Task: estimate the DFT (r2SCAN) result for a gallium–gallium defect pair (Ga_Al–Ga_Al) in alpha-Al2O3 (charge 0, atom: O with 2 Al at 1.85 Å and 2 Ga at 2.05 Å, 2.0 Å from the defect).
Answer: ground-state Bader charge of O -1.54 e and change in O Bader charge relative to the perfect crystal 0.14 e

Q: What does r2SCAN on r2SCAN+rVV10 geometries give for a surface O atom (bonded to Hf, and to W of the adsorbate; 0.1 Å above the adsorbate-free surface's top heavy atom) beside reacted WCl6 (split into Cl5W (on Hf and O) and Cl (on Hf)) on amorphous HfO2 bearing 6.7 OH groups per square nanometer (surface coverage 0.84 nm⁻²) (remark: one small patch, and a learned potential made the glass; other products may be lower; less sure, as electrons probably drifted into a level that the hole pulls down)?
A: The Bader charge of O with the core hole (hole charge included) is -0.64 e.